* 3C-SiC [F-43m], carbon-site potassium: r2SCAN (remark: this charge state isn't settled) net atomic charge of K from Bader analysis, defect charge state +1 0.71 e
* tetragonal BaTiO3 [P4mm], K on Ba's site: r2SCAN (remark: the perfect host is probably unstable at 0 K; this charge state isn't settled) net atomic charge of K from Bader analysis, defect charge state +1 0.84 e
* polar orthorhombic HfO2 [Pca2_1], hafnium-site potassium: r2SCAN (remark: this charge state isn't settled) net atomic charge of K from Bader analysis, defect charge state +3 0.83 e, net atomic charge of K from Bader analysis, defect charge state -1 0.82 e, net atomic charge of K from Bader analysis, defect charge state -3 0.79 e
* baddeleyite (ZrO2), interstitial potassium: r2SCAN net atomic charge of K from Bader analysis, defect charge state +1 0.70 e